DFT results

## adsorbed SiH3(NiPr2) on a bare α-Al2O3 (0001) surface, coverage 0.73 per nm², reacted: split into SiC6H16N (on Al and O) and H (on Al), 1 Si-H bond opened
rev-vdW-DF2//r²SCAN+rVV10 results
remark: not checked against measurements; other products may be lower
reactive adsorption energy from the gas (negative if exothermic): -1.97 eV

## clean Si-Co-Si trilayer-terminated CoSi2(111), surface Si atom (bonded to 4 Co and 2 Si, and to O of the adsorbate; 1.3 Å below the adsorbate-free surface's top heavy atom; one of 2 alike) beside reacted O2 (split into 2 × O (on Si)), coverage 0.91 per nm²
r²SCAN ΔSCF on r²SCAN+rVV10 geometries results
remark: its lab check passed, but had no case like this; other products may be lower
Si 2p3/2 core-level binding energy (CLBE, Fermi-level reference, aligned to one measured peak): 100.10 eV
Si 2p3/2 core-level shift with respect to the substrate line: 0.71 eV
initial-state contribution to the substrate-referenced silicon 2p3/2 binding-energy shift: 0.51 eV
final-state (screening) contribution to the Si 2p3/2 binding energy shift from the substrate line: 0.20 eV

## hydrogenated a-SiCN containing 21 atom % H (Si46N32C26H28 supercell), reaction Si-C + H2O → Si-OH + H-C of one molecule with one Si-C bond, at one 1.92 Å bond picked as typical, with the attacked Si bonded to 1 H, 1 N and 2 C, and the leaving C to 4 Si at angles of 97°, 111° and 119° to the bond
PBE0-D3(BJ) on r²SCAN+rVV10 geometries results
remark: the glass is a bond-switching model; this glass's gap and easiest reactions may be those of defects
calculated Γ-point band gap of the cell before the molecule is introduced: 4.64 eV
calculated band gap E_g of the simulation cell (Γ point, pre-reactive complex): 4.63 eV
calculated E_g(Γ) at the transition state: 4.64 eV
calculated Γ–Γ gap of the periodic cell in the product configuration: 4.62 eV

## gas-phase dissociation TaCl(NMe2) → TaCl + NMe2
B2GP-PLYP-D3(BJ)//ωB97X-D3(BJ) results
remark: not checked against measurements; a ground state's spin is unsure; spin-contaminated
bond dissociation energy at 0 K: 4.40 eV

## amorphous InGaZnO4 of low density (5.53 g/cm³), O atom (neighbours In at 2.05 Å (which has 5 O), In at 2.05 Å (4 O), In at 2.19 Å (6 O); 3.08 Å from the defect) at an O vacancy holding one H (charge 0; as H on metal; the missing O was bonded to 2 In and 1 Zn; nearest metals In at 1.9 Å, In at 2.3 Å, Zn at 2.4 Å, In at 3.2 Å and Zn at 3.3 Å)
LAK on r²SCAN geometries results
remark: not checked against measurements; a learned potential made the glass; this form is never the stable one in HSE06
isotropic ¹⁷O hyperfine constant a_iso: -38.1 MHz
smallest-magnitude principal value of the ¹⁷O hyperfine tensor: -22.7 MHz
oxygen-17 principal hyperfine parameter A of intermediate magnitude: -23.7 MHz
principal value of A(¹⁷O) with the largest magnitude: -67.9 MHz

## SiMe3Cl adsorbed on hydroxylated bixbyite Y2O3(111), with 3.1 bridging OH per nm², coverage 0.52 per nm², reacted: split into SiC3H9 (on O) and Cl (on Y), 1 Si-Cl bond opened
rev-vdW-DF2//r²SCAN+rVV10 results
remark: not checked against measurements; other products may be lower
reactive adsorption energy from the gas (negative if exothermic): -2.75 eV

## dissociative ionization of gaseous SiCl3(NSi2H6) by electron impact to give SiCl3, rearranged NSi2H6⁺ and 2 outgoing electrons
PBE0-D3(BJ)//ωB97X-D3(BJ) results
remark: not checked against measurements
reaction threshold energy from thermochemistry at 0 K: 10.61 eV

## iPrOH adsorbed on bare Rh(111), coverage 1.01 per nm², intact
vdW-DF2 results
remark: the same calculation in r2SCAN+rVV10 missed its lab check
energy of adsorption, negative when adsorption is favorable: -0.63 eV

## hydroxylated monoclinic HfO2(001), with 7.6 bridging OH per nm², N atom (in C9H24HfN3; bonded to 2 C and Hf; one of 2 alike) of the adsorbed product of the step O-H* + Hf(NEtMe)4 → O-Hf(NEtMe)3* + HNEtMe, coverage 0.95 per nm²
r²SCAN ΔSCF on r²SCAN+rVV10 geometries results
remark: its lab check passed, but had no case like this; the product may have lower forms
N 1s core ionization energy (relative to the vacuum level of the surface with no adsorbate, calibrated using one experimental peak): 402.31 eV

## chlorine-passivated Ge(100)-2×1 surface with one chlorine atom on each dimer atom, etch step (*Ge)2(*GeCl)GeCl + H2O(g) + H2O(g) → (*Ge)2(*GeCl)Ge(OH) + HCl(g) + H2O(g) (H2O replacing Cl, with a second H2O as the proton's relay), 1.28 nm² cell
HSE06-D3(BJ)//r²SCAN+rVV10 with a ωB97M-V cluster correction results
remark: r2SCAN+rVV10 missed its lab check on barriers; a higher saddle may lie on the way; a lower path may exist; the saddle may be that of another motion
reaction barrier measured from the adsorbed initial state: 1.06 eV
transition state energy E_TS referenced to the free reactants: 0.08 eV
reverse barrier height (from an intermediate state): 0.12 eV
overall activation barrier including desorption (largest uphill energy difference from any state to a later one): 1.55 eV

## amorphous indium gallium zinc oxide with an atomic ratio of In:Ga:Zn = 2:2:1, In atom (bonded to 6 O at 2.05 to 2.41 Å), defect-free, quenched sample 8
DFT-r2SCAN results
remark: such values missed their lab check, which had only other elements; a learned potential made the glass
¹¹⁵In C_Q: -251 MHz
η (EFG): 0.78

## gas-phase dissociation InCl2(OtBu)⁻ → InCl2⁻ + OtBu
ωB97M-V//ωB97X-D3(BJ) results
remark: not checked against measurements
fragmentation energy at 0 K: 1.81 eV

## aqueous [Ge(C3H2O4)2(H2O)2], octahedral, singlet, ligand bound by 4 carboxyl O; ligand, in any protonation state: malonate
ωB97M-V/SMD//B3LYP-D4 with no outer waters results
Wiberg bond order, Ge–carboxyl O (minimum): 0.56
WBI_max for Ge–O(carboxyl): 0.58
Ge–OH2 Wiberg bond index: 0.41

## a free-standing (100) film of 8 cation layers cut from tetragonal (P42/nmc) Hf0.5Zr0.5O2, indexed on a 3.6 × 3.6 × 5.2 Å cell, Hf and Zr in alternate planes, with 1 × (O replaced by NH) on each face per 37 Å² cell
one-shot HSE06 on r²SCAN+rVV10 orbitals and geometries results
remark: not checked against measurements; the film left that phase as it relaxed, and what it became depends on the search; rough, as the bare film leaves this phase
reaction energy ΔE per replacement of O with NH on the pristine film, consuming NH3 and releasing H2O (negative if favourable): 1.147 eV

## an adlayer of atomic F on Si-terminated NbSi2(10-12), 1.53 nm² cell
RPBE//rev-vdW-DF2 results
remark: not checked against measurements
average formation energy per adsorbate with respect to F2 gas, 0.7 adsorbates/nm²: -3.65 eV
average formation energy per adsorbate with respect to F2 gas, 2.0 adsorbates/nm²: -3.67 eV

## gaseous Ru(MeCp)⁻, triplet, anion of: (methylcyclopentadienyl)ruthenium
r²SCAN-D4//ωB97X-D3(BJ) results
remark: the singlet is spin-contaminated, so the true gap is probably about twice this; a ground state's spin is unsure
singlet energy relative to the triplet (without ZPE): 0.23 eV

## gas-phase ligand exchange between WOCl4 and AlH3 to form WH(O)Cl3 and AlH2Cl
CCSD(T)//ωB97X-D3(BJ) (ωB97X-V for some structures) results
remark: not checked against measurements; its basis overbinds saddles with such heavy atoms, so the barrier is probably too low
enthalpy of the singlet transition state for step 2 of 2 relative to the separated reactants at 298 K: -83.9 kJ/mol

## anatase TiO2 supercell of 16 formula units with 1 Ti replaced by Zn and 1 O vacancy, lowest arrangement found, stress-free
HSE06 on r²SCAN+rVV10 geometries results
remark: the same calculation in r2SCAN+rVV10 missed its lab check; these methods wrongly put other TiO2 phases below rutile
total energy referenced to the rutile polymorph: -68.3 meV per formula unit

## Ru(0001), with a quarter layer of O in hcp hollows (2×2), surface Ru atom (bonded to 9 Ru, and to Cl of the adsorbate; 1.2 Å below the adsorbate-free surface's top heavy atom; one of 2 alike) beside reacted SOCl2 (split into OS (on Ru) and 2 × Cl (on Ru)), coverage 0.99 per nm²
RPBE ΔSCF on r²SCAN+rVV10 geometries results
remark: other products may be lower
Ru 3d5/2 core-level binding energy (CLBE, Fermi-level reference, aligned to one measured peak): 279.65 eV
Ru 3d5/2 core-level shift with respect to the substrate line: -0.35 eV

## adsorbate-free Cu (111) facet, O atom (bonded to C; O-C 1.15 Å) of intact adsorbed tricarbonyl(1,3-cyclohexadiene)ruthenium, coverage 1.14 per nm²
r²SCAN+rVV10 results
remark: at best metastable, as a reacted form is lower
Δz above the uppermost heavy atom of the adsorbate-free surface: 3.3 Å

## silanol-terminated SiO2 (α-cristobalite, (101) face) with 4.9 single ≡Si–OH sites per nm², surface O atom (bonded to Si, and to Si of the adsorbate; 0.1 Å above the adsorbate-free surface's top heavy atom) beside the adsorbed product of the step O-SiMe2(NMe2)* + iPrOH → O-SiMe2(OiPr)* + HNMe2 (earlier: SiMe2(NMe2)2 binds at O-H and loses NMe2 as HNMe2), coverage 0.61 per nm²
PBEsol ΔSCF on r²SCAN+rVV10 geometries results
remark: its lab check passed, but had no case like this; the product may have lower forms
O 1s core ionization energy (relative to the vacuum level of the surface with no adsorbate, calibrated using one experimental peak): 537.88 eV
O 1s core-level shift with respect to the substrate line: -0.06 eV

## CuAl2 (I4/mcm), Ta diffusion by exchange with a vacancy, on Al's site, paired with a vacancy of Al
optB86b-vdW on r²SCAN geometries results
remark: not checked against measurements; activation energies built on it missed their lab check
in-plane migration barrier, (110) plane: 1.34 eV
upper limit on the migration energy for diffusion in all three dimensions: 2.88 eV
maximum saddle-point energy of the dopant-moving jumps, with the lowest dopant–vacancy pair as zero: 1.34 eV

## Σ3 [1-10] (55-7)/(-1-13) asymmetrical tilt grain boundary in diamond-structure silicon
DFT-r2SCAN results
remark: a lower structure may exist; the boundary was relaxed in a higher electronic state
r_void,max (void center to nearest nucleus): 3.09 Å

## Al on Ti's site in a stack of amorphous HfO2 between Ti3AlC(001) electrodes, in the electrode's outer plane at interface 1, at a site bonded to 4 Al + 1 C + 1 O, 7.2×10¹³ per cm²
DFT-r2SCAN results
remark: one site in one model; the oxide holds a little charge at the Fermi level; only its sign was checked against measurements
Δφ_bn (positive if EWF rises): -0.03 eV

## polar orthorhombic (Pca21) ZrO2 with Ge on 6.25% of the cation sites, (001) film at -3% biaxial strain, one quasi-random Zr30Ge2O64 cell, uniform polarization reversal with oxygen crossing the cation planes, through Pbcm
DFT-PBEsol results
remark: not checked against measurements
polarization switching barrier: 98.5 meV per formula unit
ΔE between final and initial polarization states, E_final − E_initial, with dopants kept on their original sites: 0.4 meV per formula unit
P_sp (half the switching charge along c): 72.1 μC/cm²

## one Pb atom on free-standing graphene with a single C vacancy
r²SCAN+rVV10 results
remark: not checked against measurements
penetration barrier through the sheet from the landing site: 5.90 eV

## C interstitial near SiO2 on polar-face 4H-SiC, 0.9 Å into the amorphous SiO2 from interface 1, the Si face, (0001), of 4H-SiC against SiO2, bonded to 1 C + 1 O + 1 Si at charge +2, bonded to 1 C + 2 Si at charge -2
TASK results
remark: one site in one model; shallow levels aren't counted; the defect moves or rebonds away from this site
equilibrium defect charge at E_F − E_V = 0, referenced to the 4H-SiC valence band: 1 e
stable charge q for a Fermi energy at the 4H-SiC conduction-band edge: -1 e

## the aqueous cleavage of the Si-Si bond of SiH3-SiH3 (a cluster model of silicon) by NH2O⁻, 3 further explicit waters, etchant at 1 mol/L
ωB97M-V/SMD//B3LYP-D4 results
remark: this method missed its lab check
electronic energy of the reactant complex relative to the isolated reactants: -32.2 kJ/mol
E_elec(PC) rel. to isolated reactants: -133.6 kJ/mol

## adlayer of MoCp on Si-terminated Mo3Si(110), 2.03 nm² cell
r²SCAN+rVV10//rev-vdW-DF2 results
remark: not checked against measurements; a forced packing, past saturation
mean formation energy per adsorbate at 4.4 per nm², against Mo(s), CH4(g) and H2(g): 5.93 eV
mean formation energy per adsorbate at 5.9 per nm², against Mo(s), CH4(g) and H2(g): 6.69 eV

## TiO2:Si (rutile, 3 Si_Ti in 8 f.u.), one quasi-random cell, stress-free, space group P-1, the ideal rutile cell's axes a ≤ b, single domain at 0 K and fixed strain
DFT-PBEsol results
remark: the same calculation in r2SCAN+rVV10 missed its lab check; functionals give different space groups; undoped rutile TiO2 comes out much too soft
average total (electronic + ionic) dielectric constant: 42.7
ε_a(0): 44.4
b-axis static dielectric constant: 46.3
ε_c(0): 37.3

## gas-phase reaction [SrI2]2 → 2 SrI2
PBE0-D3(BJ) results
remark: not checked against measurements
ΔH_diss(298 K): 211.9 kJ/mol
molar reaction entropy Δ_rS_m at 298 K and 1 bar: 180 J/(mol K)

## H2 adsorbed on Ir(111) precovered with 16.5 Si per nm², 1.03 nm² cell
rev-vdW-DF2 results
remark: this method missed its lab check on clean surfaces; the surface itself rearranges; the layer has a lower arrangement that the search missed; the layer is metastable
E_ad (negative = bound): -0.11 eV
shift in adsorption energy vs. the clean surface (positive if weaker): -0.07 eV